DFT results

formula	space group	system	theory	remark	result
adsorption structure of MoCl5 on bare, non-hydroxylated α-Al2O3(0001)	-	coverage 0.73 per nm², reacted: split into MoCl4 (on Al and O) and Cl (on Al), 1 Mo-Cl bond opened	ωB97M-V//r²SCAN+rVV10	not checked against measurements; other products may be lower	reactive chemisorption energy, gas-phase reference (negative = exothermic) -3.15 eV
N on O's site in amorphous In-Ga oxide (In:Ga = 1:5)	-	at an O site originally bonded to Ga at 1.87 Å, Ga at 1.89 Å, In at 2.13 Å	DD-PBE0	a learned potential made the glass; not checked against measurements, and a related check on crystals missed; a single hole may be bound too weakly; one site in one model	effective correlation energy U -0.24 eV
H loss from BH2N(C(CH3)(NCH3))(CH3)* to give BHN(C(CH3)(NCH3))(CH3)* + H* on the Co(0001) facet	-	-	harmonic transition-state theory on rev-vdW-DF2	this method missed its lab check on barriers	log10(kf/s⁻¹) at 200 °C 11.2; log10(kf/s⁻¹) at 300 °C 11.5; log10(kf/s⁻¹) at 400 °C 11.8; log10 kb (s⁻¹ per site, unit coverages) at 300 °C 11.5; log10 γ at 300 °C, γ = reaction probability per gas-surface collision 0.0
the reaction Mo(CH2CHCH2)Cp(CO)2* → Mo(CH2CHCH2)Cp(CO)* + CO* on Mo(110) precovered with 1.7 (Cp) per nm²	-	1.75 nm² cell	RPBE//rev-vdW-DF2	-	transition-state energy relative to the gas-phase reactant -1.25 eV; transition-state energy relative to that on the clean surface, both referenced to the gas phase 0.68 eV
gas-phase dissociation AlH2(tBu) → AlH2 + tBu	-	-	PBE0-D3(BJ)//ωB97X-D3(BJ)	not checked against measurements	D_0 2.68 eV
amorphous SiO2 with 4.1 OH per nm²	-	reaction Ru(tmm)(CO)3 → Ru(tmm)(CO)2* + CO (Ru(tmm)(CO)3 = tricarbonyl(trimethylenemethane)ruthenium) at a full inhibitor layer of 2,2,6,6-tetramethyl-3,5-heptanedione (enol) (bound by Hthd + OH* → C11H19O2* + H2O; 1.4 per nm²), 1.45 nm² cell	ωB97M-V//r²SCAN+rVV10	not checked against measurements; one patch of a glass that a learned potential made; the reference layer relaxed to a lower form; the separated products may be too high; the slab has a lower form	reaction energy to the fully separated products, referenced to the separated reactants 0.93 eV
RuTaP	Pnma	r2SCAN-relaxed structure, b < a < c	r²SCAN+SOC	-	Sharvin conductance per unit area through the (111) plane 0.190 ×10¹⁵ S/m²
polar orthorhombic (Pca21) HfO2 with Si on 6.25% of the cation sites	-	(111) film at 0% biaxial strain, one quasi-random Hf30Si2O64 cell, uniform polarization reversal through the tetragonal structure	DFT-LDA	not checked against measurements; the tetragonal structure is distorted	polarization switching barrier 42.5 meV per formula unit; reaction energy of polarization switching, E_final − E_initial, without dopant rearrangement 14.0 meV per formula unit; spontaneous polarization Ps (half the switched charge along c) 46.9 μC/cm2